{"formula": "tetragonal LiAuAl2S4", "sg": "I-4", "xc": "r2SCAN", "lowest ω_opt(Γ) (< 0 if imaginary) [cm^-1]": 18.75, "mean clamped-ion dielectric constant": 5.269, "static refractive index n(0) averaged over directions": 2.295, "birefringence (ne − no)": -0.074}